We ran hybrid DFT (HSE06) on In2Al3As4P in R3m and found that its calculated lowest direct bandgap is 1.620 eV.

When trigonal CdSr2I6 in P-31m, no. 162 (at a pressure of 1.5 GPa) is calculated with HSE06+D3, the calculated lowest direct bandgap is 3.226 eV.

We ran r²SCANh+SOC on monoclinic Sn2Ge2SSe3 in Pm, no. 6 and found that its calculated lowest direct bandgap is 1.582 eV.

When hexagonal SrSe in P6_3/mmc, no. 194 (lattice fixed to that of SrTe) is calculated with RS-DDH, the calculated lowest direct bandgap is 3.181 eV. Experimentally, unstrained SrSe (phase not stated) has a smallest direct gap of 4.47 eV (2 K, at X).

We ran DFT (PBEsol) on Cu2ZnCdV2O8 in C2/m (+1.5% biaxial strain in the (001) plane) and found that its calculated lowest direct bandgap is 1.435 eV.

When orthorhombic InSc3N4 in Cmmm, no. 65 ((001) plane strained biaxially by +3%) is calculated with DFT (LDA), the calculated lowest direct bandgap is 0.534 eV.

We ran sX-LDA on B3 BeS ((110) plane strained biaxially by +1%) and found that its calculated lowest direct bandgap is 6.338 eV, its E(ε) − E(0) is 1.951 meV per atom and its average in-plane stress (tensile positive) is 2.353 GPa.

When trigonal AlSiCN in P3m1, no. 156 is calculated with GW (G0W0 from r²SCAN), the calculated lowest direct bandgap is 5.859 eV.

We ran evGW0@r²SCAN on monoclinic Ga2HgS2Se2 in C2, no. 5 (at a pressure of 3 GPa) and found that its calculated lowest direct bandgap is 2.558 eV.

When In3GaSeS3 in Pm (-2% biaxial strain in the (001) plane) is calculated with TASK, the calculated lowest direct bandgap is 2.651 eV.

When InAl3As4 in Pm (on the lattice of InAl3P4) is calculated with PBE0@PBE, the calculated lowest direct bandgap is 2.825 eV.

We ran HSE12s on trigonal Hg3Mg3Se5Te in P3m1, no. 156 and found that its calculated lowest direct bandgap is 0.182 eV.